Computed values

crystal	case	functional	remark	result
α-quartz SiO2(0001) with a geminal silanol density of 9.7 nm⁻²	one impact of a neutral 25 eV Ar atom, incident along the normal, aimed at a point 0.1 Å from the highest Si atom, on a line that passes 1.36 Å from O at the top and 1.42 Å from O 0.2 Å below the top, slab at 0 K, depths below the host's highest atom, negative above it	r²SCAN molecular dynamics	the total energy wasn't well conserved; one trajectory, not a mean	net potential-energy increase ΔEp after 1.2 fs -0.01 eV; net potential-energy increase ΔEp after 7.1 fs 0.20 eV; net potential-energy increase ΔEp after 13 fs 1.80 eV; net potential-energy increase ΔEp after 20.4 fs 7.97 eV; net potential-energy increase ΔEp after 27.6 fs 10.89 eV; net potential-energy increase ΔEp after 32.1 fs 10.77 eV
initially bare amorphous InGaZnO4, then modified (added HBr: 1.7 per nm²)	recoil ejection of Br from the surface, kick along the outward normal to the Br atom, which has 1 Br-Ga bond to the surface and lies 0.52 Å below the highest atom, 1.16 nm² cell at 0 K, one trajectory after a recoil of 4.917 eV	r²SCAN molecular dynamics	a learned potential made the glass	net potential-energy increase ΔEp after 176.8 fs 3.81 eV
fluorinated monoclinic HfO2(-111), with 18.3 F per nm²	one impact of a neutral 25 eV Ne atom, incident along the normal, aimed at a point 0.1 Å from the highest Hf atom, on a line that passes 0.54 Å from F 1.8 Å above the top and 0.10 Å from Hf at the top, slab at 0 K, depths below the host's highest atom, negative above it	r²SCAN molecular dynamics	one trajectory, not a mean	net potential-energy increase ΔEp after 33.5 fs 9.17 eV; net potential-energy increase ΔEp after 43 fs 7.26 eV; net potential-energy increase ΔEp after 62.9 fs 10.47 eV; net potential-energy increase ΔEp after 92.2 fs 11.73 eV; net potential-energy increase ΔEp after 121.9 fs 11.18 eV; net potential-energy increase ΔEp after 141.5 fs 11.61 eV
bare (100)-oriented TiN surface	one impact of a neutral 25 eV Xe atom, normal impact, 0.1 Å off the highest Ti site, straight-line path 0.10 Å from an Ti 0.2 Å beneath the top and 0.10 Å from an N 2.2 Å beneath the top, slab temperature 0 K, depth zero at the host's top atom, positive beneath and negative above it	r²SCAN molecular dynamics	one trajectory, not a mean	net potential-energy increase ΔEp after 61.8 fs 12.61 eV; net potential-energy increase ΔEp after 102.6 fs 17.79 eV; net potential-energy increase ΔEp after 157.2 fs 7.23 eV; net potential-energy increase ΔEp after 177 fs 5.93 eV; net potential-energy increase ΔEp after 196.6 fs 6.88 eV; net potential-energy increase ΔEp after 234.9 fs 6.84 eV
AlN(0001) with NH2 on three in four of the top Al atoms and NH3 on the rest	one impact of a neutral 25 eV Ar atom, normal impact, aimed 0.1 Å from the top Al atom, perpendicular distances of the path 0.75 Å to H 0.6 Å above the top and 0.90 Å to H 0.5 Å above the top, slab temperature 0 K, depth zero at the host's highest atom, positive into the slab, negative above	r²SCAN molecular dynamics	the total energy wasn't well conserved; one trajectory, not a mean	net potential-energy increase ΔEp after 96.9 fs 14.53 eV; net potential-energy increase ΔEp after 127.6 fs 12.65 eV; net potential-energy increase ΔEp after 150.6 fs 11.55 eV; net potential-energy increase ΔEp after 187.1 fs 8.88 eV; net potential-energy increase ΔEp after 203.1 fs 9.67 eV; net potential-energy increase ΔEp after 243.5 fs 7.88 eV
H-terminated Si(110) (one H per surface Si) after addition of 2.4 HCl per nm²	recoil ejection of SiHCl2 from the surface, SiHCl2 with 1 Si-Si bond to the surface given 6.352 eV of translational energy straight out along the normal, its Si starting 1.19 Å under the highest atom, single run in a 1.25 nm² cell at 0 K	r²SCAN molecular dynamics	-	net potential-energy increase ΔEp after 145.99 fs 4.30 eV; net potential-energy increase ΔEp after 187.79 fs 5.43 eV
reconstructed adsorbate-free β-Si3N4(0001)	one impact of a neutral 50 eV Ar atom, at 55° polar incidence onto a 0 K slab, trajectory passing 0.82 Å from N 0.5 Å below the top and 1.53 Å from Si 1.9 Å below the top, depths measured from the host's highest atom, positive downward, negative above	r²SCAN molecular dynamics	one trajectory, not a mean	net potential-energy increase ΔEp after 0.8 fs -0.03 eV; net potential-energy increase ΔEp after 5 fs -0.04 eV; net potential-energy increase ΔEp after 9.2 fs -0.02 eV; net potential-energy increase ΔEp after 13.4 fs 0.01 eV; net potential-energy increase ΔEp after 17.6 fs 0.08 eV; net potential-energy increase ΔEp after 21.7 fs 0.36 eV
molybdenum (110) with 0.5 monolayer of adsorbed oxygen in threefold hollow sites, forming a (2×1) superstructure	one impact of a neutral 35 eV Ar atom, θi = 0°, aim point 0.1 Å off the centre of the largest gap between the top atoms, impact parameters 1.57 Å to Mo (0.1 Å below the top) and 1.60 Å to Mo (0.1 Å below the top), T = 0 K, depth zero at the host's topmost atom and positive inward	r²SCAN molecular dynamics	one trajectory, not a mean	net potential-energy increase ΔEp after 1 fs -0.04 eV; net potential-energy increase ΔEp after 6 fs 0.00 eV; net potential-energy increase ΔEp after 11 fs 0.40 eV; net potential-energy increase ΔEp after 16 fs 1.89 eV; net potential-energy increase ΔEp after 21.1 fs 6.39 eV; net potential-energy increase ΔEp after 27.8 fs 17.51 eV
initially clean Al(110) surface with F at a coverage of 8.9 × 10¹⁴ cm⁻²	recoil ejection of AlF from the surface, outward-normal kick to the whole AlF group incl. shared ligands, 7 Al-Al and 1 F-Al bonds to the surface, Al 4.31 Å below the highest atom, 0.90 nm² cell, 0 K, single trajectory at 6.032 eV recoil	r²SCAN molecular dynamics	-	net potential-energy increase ΔEp after 10.34 fs 1.01 eV; net potential-energy increase ΔEp after 25.31 fs 2.38 eV; net potential-energy increase ΔEp after 43.96 fs 3.05 eV; net potential-energy increase ΔEp after 69.39 fs 3.43 eV; net potential-energy increase ΔEp after 102.06 fs 3.75 eV; net potential-energy increase ΔEp after 144.56 fs 3.91 eV
uncovered rutile GeO2(110) surface	recoil ejection of Ge from the surface, T = 0 K, cell area A = 1.07 nm², E_recoil = 9.053 eV, outward and ⊥ surface, Ge bound to 6 substrate O atoms, height −1.09 Å relative to the topmost atom, single trajectory	r²SCAN molecular dynamics	may be off, as the trajectory didn't conserve energy well	net potential-energy increase ΔEp after 195.11 fs 7.52 eV
initially clean W(110) surface with Cl at a coverage of 7.1 × 10¹⁴ cm⁻²	recoil ejection of WCl from the surface, WCl incl. shared ligands, outward surface-normal recoil of 12.68 eV (one trajectory), 10 W-W, 1 W-Cl, 2 Cl-W surface bonds, W 1.93 Å below the top atom, 0.85 nm² cell, 0 K	r²SCAN molecular dynamics	-	net potential-energy increase ΔEp after 176.33 fs 9.89 eV; net potential-energy increase ΔEp after 241.58 fs 10.34 eV; net potential-energy increase ΔEp after 330.89 fs 10.39 eV
initially bare cubic TaN(100), then modified (N replaced by O: 5.2 per nm²)	recoil ejection of N from the surface, T = 0 K, cell area A = 0.77 nm², E_recoil = 11.41 eV, outward and ⊥ surface, N bound to 4 substrate Ta atoms, height −2.38 Å relative to the topmost atom, single trajectory	r²SCAN molecular dynamics	-	net potential-energy increase ΔEp after 4.39 fs 1.34 eV; net potential-energy increase ΔEp after 9.15 fs 2.82 eV; net potential-energy increase ΔEp after 14.41 fs 4.67 eV; net potential-energy increase ΔEp after 20.74 fs 7.06 eV; net potential-energy increase ΔEp after 30.18 fs 7.89 eV; net potential-energy increase ΔEp after 42.77 fs 8.56 eV
reconstructed a-Al2O3 surface with OH	recoil ejection of Al from the surface, T = 0 K, cell area A = 1.11 nm², E_recoil = 20.33 eV, outward and ⊥ surface, Al bound to 4 substrate O atoms, height −3.04 Å relative to the topmost atom, single trajectory	r²SCAN molecular dynamics	a learned potential made the glass	net potential-energy increase ΔEp after 42.95 fs 14.79 eV; net potential-energy increase ΔEp after 53.45 fs 15.58 eV; net potential-energy increase ΔEp after 64.81 fs 16.47 eV; net potential-energy increase ΔEp after 78.26 fs 17.07 eV
Cu(100), with half a layer of Cl in fourfold hollows (c(2×2))	recoil ejection of Cu from the surface, θ = 0° kick along the outward normal to Cu, 6.634 eV, anchored by 8 Cu-Cu and 2 Cu-Cl bonds, 1.66 Å below the highest atom, 1.01 nm² cell, 0 K, single trajectory	r²SCAN molecular dynamics	-	net potential-energy increase ΔEp after 13.2 fs 0.66 eV; net potential-energy increase ΔEp after 24.2 fs 1.43 eV; net potential-energy increase ΔEp after 38.9 fs 1.20 eV; net potential-energy increase ΔEp after 51.82 fs 1.61 eV; net potential-energy increase ΔEp after 68.02 fs 2.65 eV; net potential-energy increase ΔEp after 85.64 fs 3.27 eV
Si0.5Ge0.5(100)-(2×1), with one Cl on each dimer atom	one impact of a neutral 25 eV Ar atom, incident along the normal, aimed at a point 0.1 Å from the highest Si atom, on a line that passes 0.64 Å from Cl 1.9 Å above the top and 0.10 Å from Si at the top, slab at 0 K, depths below the host's highest atom, negative above it	r²SCAN molecular dynamics	one trajectory, not a mean	net potential-energy increase ΔEp after 43.1 fs 2.68 eV; net potential-energy increase ΔEp after 60.6 fs 7.13 eV; net potential-energy increase ΔEp after 129.9 fs 16.62 eV; net potential-energy increase ΔEp after 255.3 fs 12.63 eV; net potential-energy increase ΔEp after 381.3 fs 10.27 eV; net potential-energy increase ΔEp after 465.3 fs 9.98 eV
uncovered rutile TiO2(110) surface	recoil ejection of Ti from the surface, T = 0 K, cell area A = 1.15 nm², E_recoil = 27.24 eV, outward and ⊥ surface, Ti bound to 5 substrate O atoms, height −1.44 Å relative to the topmost atom, single trajectory	r²SCAN molecular dynamics	-	net potential-energy increase ΔEp after 47.13 fs 17.72 eV; net potential-energy increase ΔEp after 57.1 fs 19.74 eV; net potential-energy increase ΔEp after 70.62 fs 20.53 eV; net potential-energy increase ΔEp after 85.46 fs 21.78 eV
initially bare Ru(0001), then modified (added O: 5.3 per nm²)	recoil ejection of Ru from the surface, kick along the outward normal to the Ru atom, which has 9 Ru-Ru and 2 Ru-O bonds to the surface and lies 1.21 Å below the highest atom, 0.76 nm² cell at 0 K, one trajectory after a recoil of 11.19 eV	r²SCAN molecular dynamics	-	net potential-energy increase ΔEp after 13.1 fs 1.64 eV; net potential-energy increase ΔEp after 24.27 fs 2.44 eV; net potential-energy increase ΔEp after 38.78 fs 4.14 eV; net potential-energy increase ΔEp after 51.82 fs 5.19 eV; net potential-energy increase ΔEp after 69.2 fs 6.10 eV; net potential-energy increase ΔEp after 87.2 fs 6.96 eV
hydroxylated monoclinic ZrO2(-111), 4.5 bridging OH groups per square nanometre	recoil ejection of Zr from the surface, T = 0 K, cell area A = 1.33 nm², E_recoil = 23.0 eV, outward and ⊥ surface, Zr bound to 6 substrate O atoms, height −2.05 Å relative to the topmost atom, single trajectory	r²SCAN molecular dynamics	may be off, as the trajectory didn't conserve energy well	net potential-energy increase ΔEp after 7.85 fs 1.94 eV; net potential-energy increase ΔEp after 16.21 fs 4.75 eV; net potential-energy increase ΔEp after 23.68 fs 6.97 eV; net potential-energy increase ΔEp after 34.18 fs 9.18 eV; net potential-energy increase ΔEp after 47.68 fs 11.57 eV; net potential-energy increase ΔEp after 64.18 fs 13.15 eV
germanium (100)-(2×1) whose dimers each carry one OH and one hydrogen, with all OH on one side of the row	recoil ejection of H from the surface, 5.664 eV primary knock-on atom H in the topmost position, 1 H–O bond to the slab, directed along the normal toward vacuum, 1.28 nm² cell, 0 K, one simulation	r²SCAN molecular dynamics	-	net potential-energy increase ΔEp after 1.72 fs 1.58 eV; net potential-energy increase ΔEp after 3.96 fs 3.67 eV; net potential-energy increase ΔEp after 8.47 fs 4.66 eV; net potential-energy increase ΔEp after 14.99 fs 4.88 eV; net potential-energy increase ΔEp after 22.67 fs 4.75 eV
WSe2 in the monolayer limit	one impact of a neutral 15 eV Ar atom, normal incidence (polar angle 0°), impact parameter 0.1 Å to the highest W atom and 1.84 Å and 1.87 Å to two top-layer Se atoms, slab temperature 0 K, depths below the host's topmost atom, negative above	r²SCAN molecular dynamics	one trajectory, not a mean	net potential-energy increase ΔEp after 1.3 fs -0.02 eV; net potential-energy increase ΔEp after 8.9 fs 0.09 eV; net potential-energy increase ΔEp after 16.7 fs 0.94 eV; net potential-energy increase ΔEp after 24.9 fs 4.39 eV; net potential-energy increase ΔEp after 35.9 fs 11.22 eV; net potential-energy increase ΔEp after 38.7 fs 11.86 eV